Computed values

Within HSE06, interstitial Au in zinc-blende InP (F-43m) (charge +1) is found to have a d_Au–P (3 nearest P) of 2.50 Å and a d_Au–In (3 nearest In) of 2.76 Å.